- zinc blende Si0.5Ge0.5 (F-43m, No. 216), (110)-oriented surface, 3.9 Å film with H-terminated surfaces: DFT (LDA) (remark: doubtful: it includes the strain energy of another functional's geometry) surface formation energy with respect to the bulk and H2 molecules 0.065 J m⁻²